First-principles data

Within PBEsol on HSE06 geometries, a pair made of a Ga substitutional on Zr and a Si substitutional on Zr (GaZr–SiZr) in monoclinic zirconium oxide (charge 0, spin 1/2, about C1 symmetry, nucleus: Zr with 7 O at 2.06 to 2.22 Å, 2.22 Å from the atom with the most spin) (remark: a lower, rearranged state exists; the isotropic part lacks core polarization) is found to have a ⁹¹Zr anisotropic hyperfine coupling constant b (A∥ = a + 2b) of 0.47 MHz.